{"compound": "cubic Y2O3", "system": "Ni on the Y site (Ni_{Y}), Y site surrounded by 6 O atoms averaging 2.28 Å away, m_tot(q = 0) = 1 μB, m_tot(q = -1) = 2 μB", "method": "DFT-r2SCAN", "mass-weighted atomic displacement between the relaxed 0 and -1 charge states [amu^½ Å]": 2.46, "peak atomic displacement for the 0/-1 charge-state pair [angstrom]": 0.23}
{"compound": "h-BN", "space_group": "P63/mmc", "system": "Al on B's site, net spin 1 μB at charge -1 and 0 μB at charge -2", "method": "DFT-r2SCAN", "remark": "one charge is never the lowest (negative U)", "mass-weighted atomic displacement between the relaxed -1 and -2 charge states [amu^½ Å]": 2.04, "peak atomic displacement for the -1/-2 charge-state pair [angstrom]": 0.20}
{"compound": "bixbyite In2O3", "space_group": "No. 206", "system": "indium–oxygen divacancy (V_{In}–V_{O}), In site surrounded by 6 O atoms averaging 2.19 Å away, m_tot(q = +3) = 2 μB, m_tot(q = +2) = 1 μB", "method": "DD-r2SCAN", "remark": "the same atoms are lower as another defect", "mass-weighted atomic displacement between the relaxed +3 and +2 charge states [amu^½ Å]": 2.98, "peak atomic displacement for the +3/+2 charge-state pair [angstrom]": 0.17}
{"compound": "interstitial H near the Al2O3/Al0.25Ga0.75N(0001) interface", "system": "5.0 Å into the Al0.25Ga0.75N from interface 2, the N face, (000-1), of Al0.25Ga0.75N against Al2O3, bonded to 1 N at charge +1, bonded to 2 Al + 1 Ga at charge -1", "method": "DFT-HSE06", "remark": "one site in one model; this method missed its lab check; includes rebonding", "ΔQ between the relaxed geometries of charge states +1 and -1 [amu^½ Å]": 8.7}